Calculated properties

clean (110)-oriented GaP surface, reaction H2Se(g) → SeH* + H* (dissociative adsorption; SeH goes to the Ga atom and H to the P atom) at two bonded surface atoms (bare Ga and bare P), 1.25 nm² cell by r²SCAN+rVV10 → saddle-point distance R(Se···Ga) of the bond formed in the reaction 2.52 Å, saddle-point distance R(H···P) of the bond formed in the reaction 1.69 Å, TS bond length of the scissile Se-H bond 1.86 Å, TS imaginary frequency (lower bound) 777 cm^-1